Computed values

Within HSE06 on r2SCAN geometries, a Zn atom (bonded to 4 O; 2.36 Å from the defect) at interstitial H (charge +1; as a hydroxyl; nearest metals Zn at 2.4 Å, Zn at 2.5 Å, In at 2.5 Å, Ga at 2.7 Å and In at 2.7 Å) in a-InGaZnO (In:Ga:Zn = 2:1:3) (remark: such values missed their lab check; a learned potential made the glass; includes a lasting rearrangement of the glass) is found to have a nuclear quadrupole coupling constant C_Q of ⁶⁷Zn of -21.5 MHz.
A Zn atom (bonded to 4 O; 2.49 Å from the defect) at an O vacancy with one H 4.2 Å away (charge -1; as H on metal; the missing O was bonded to 2 In and 2 Zn; the metals nearest to the vacant site are In at 1.6 Å, Zn at 2.0 Å, Zn at 2.5 Å, In at 3.1 Å and Zn at 3.3 Å) in indium zinc oxide (amorphous, 1 In per 2 Zn) was studied in LAK on r2SCAN geometries (remark: such values missed their lab check; a learned potential made the glass; it may ionize in a larger cell; metals trap two of the electrons, and in HSE06 such forms are almost never as stable as charge +1), where its nuclear quadrupole coupling constant C_Q of ⁶⁷Zn equals 20.9 MHz.
A Zn atom (bonded to 4 O at 1.92 to 2.10 Å) in a-InGaZnO (In:Ga:Zn = 1:3:6) (defect-free, quenched sample 8) was studied in HSE06 on r2SCAN geometries (remark: such values missed their lab check; a learned potential made the glass), where its nuclear quadrupole coupling constant C_Q of ⁶⁷Zn equals 20.8 MHz.
Within LAK on r2SCAN geometries, a Zn atom (neighbours O at 1.97, 1.97 and 2.03 Å; H at 1.61 Å; nearest metal Zn at 2.76 Å; 1.61 Å from the defect) at interstitial H (charge -1; as H on metal; nearest metals Zn at 1.6 Å, Zn at 1.7 Å, Ga at 3.3 Å, Zn at 3.4 Å and Zn at 3.5 Å) in amorphous Ga-Zn oxide (Ga:Zn = 1:5) (remark: such values missed their lab check; a learned potential made the glass; usually not the lowest form at this charge; includes a lasting rearrangement of the glass) is found to have a nuclear quadrupole coupling constant C_Q of ⁶⁷Zn of 24.4 MHz and a quadrupole asymmetry parameter η of 0.60.
Within HSE06 on r2SCAN geometries, a Zn atom (bonded to 4 O; 3.59 Å from the defect) at an O vacancy holding one H (charge -1; as H on metal; the missing O was bonded to 1 Ga and 3 Zn; nearest metals Zn at 1.8 Å, Zn at 1.9 Å, Zn at 1.9 Å, Ga at 2.3 Å and Zn at 3.2 Å) in gallium zinc oxide (amorphous, 1 Ga per 2 Zn) (remark: such values missed their lab check; a learned potential made the glass; metals trap two of the electrons, and in HSE06 such forms are almost never as stable as charge +1; the sign means little, as η is near 1) is found to have a nuclear quadrupole coupling constant C_Q of ⁶⁷Zn of -36.4 MHz.
A Zn atom (bonded to 4 O; 3.15 Å from the defect) at interstitial H (charge +1; as a hydroxyl; nearest metals Zn at 2.4 Å, Zn at 2.4 Å, Zn at 2.5 Å, Zn at 2.8 Å and Zn at 2.8 Å) in indium zinc oxide (amorphous, 1 In per 5 Zn) was studied in HSE06 on r2SCAN geometries (remark: such values missed their lab check; a learned potential made the glass), where its nuclear quadrupole coupling constant C_Q of ⁶⁷Zn equals -27.2 MHz.
A Zn atom (bonded to 4 O and 1 H; to 4 O without the defect; 2.09 Å from the defect) at interstitial H (charge -1; as H on metal; nearest metals Ga at 1.6 Å, Zn at 2.1 Å, Ga at 2.9 Å, Zn at 3.0 Å and Zn at 3.3 Å) in gallium zinc oxide (amorphous, 1 Ga per 1 Zn) was studied in LAK on r2SCAN geometries (remark: such values missed their lab check; a learned potential made the glass; usually not the lowest form at this charge), where its nuclear quadrupole coupling constant C_Q of ⁶⁷Zn equals -21.7 MHz.
Within r2SCAN meta-GGA, a Zn atom (bonded to 4 O; 3.94 Å from the defect) at an O vacancy holding one H (charge -1; as H on metal; the missing O was bonded to 1 In and 2 Zn; nearest metals Zn at 1.6 Å, Zn at 1.8 Å, In at 1.8 Å, In at 2.8 Å and Zn at 2.8 Å) in a-InGaZnO (In:Ga:Zn = 1:1:4) (remark: such values missed their lab check; a learned potential made the glass; metals trap two of the electrons, and in HSE06 such forms are almost never as stable as charge +1; the sign means little, as η is near 1) is found to have a nuclear quadrupole coupling constant C_Q of ⁶⁷Zn of -12.0 MHz and a quadrupole asymmetry parameter η of 0.93.
Within HSE06 on r2SCAN geometries, a Zn atom (bonded to 4 O; 2.52 Å from the defect) at an O vacancy with one H 2.2 Å away (charge -1; as H on metal; the missing O was bonded to 2 Ga and 1 Zn; the metals nearest to the vacant site are Ga at 1.6 Å, Ga at 1.6 Å, Zn at 2.1 Å, Ga at 3.2 Å and Zn at 3.4 Å) in amorphous InGaZnO₄ generated with a cooling rate of 3 K/ps (remark: such values missed their lab check; a learned potential made the glass; metals trap two of the electrons, and in HSE06 such forms are almost never as stable as charge +1) is found to have a nuclear quadrupole coupling constant C_Q of ⁶⁷Zn of 35.6 MHz.